Calculated properties

Formula & Symmetry & Theory & Result \\
\hline
Tl2ReF7 & C2/c & r2SCAN meta-GGA & energy above hull 3 meV/atom; cohesive energy 4.05 eV/atom; density 7.37 g/cm³; formation energy with spin-orbit coupling -2.216 eV/atom \\
Rb$_3$Na$_2$AgF$_9$ & C2/m & r2SCAN meta-GGA & states at the Fermi level per eV per atom of its element (Ag 4d) 1.49; states at the Fermi level per eV per atom of its element (F 2p) 0.78 \\
BaCdPuO$_5$ & C2/c & r2SCAN meta-GGA & sizes of spin moments (with spin-orbit coupling, Pu) 1.82 μB \\
CoRuO$_4$ & P2$_1$/c & HSE06 hybrid DFT & sizes of the largest moments within atomic spheres (Co) 2.98 μB; sizes of the largest moments within atomic spheres (Ru) 1.47 μB; sizes of the largest moments within atomic spheres (O) 0.11 μB \\
IrInGe & Pnma & r2SCAN meta-GGA & volume 17 Å³/atom \\
Ba$_3$Pd$_4$In$_2$ & C2/m & r2SCAN meta-GGA & width of hyperbolic range 0.00 eV; mean interband ε2 from 800 to 2500 nm 32 \\
Rb3B6O10Br & R3m & r2SCAN meta-GGA & energy above hull 4 meV/atom; cohesive energy 5.98 eV/atom; density 3.36 g/cm³ \\
Zr$_3$C$_2$ & C2/m & r2SCAN meta-GGA & states at the Fermi level per eV per atom of its element (Zr 4d) 0.54; states at the Fermi level per eV per atom of its element (C 2p) 0.081 \\